Computed values

DFT (r2SCAN) run on TiMoN (titanium molybdenum nitride) in I4_1md, #109, (110) surface plane, d_slab = 7.4 Å finished: work function = 3.5 eV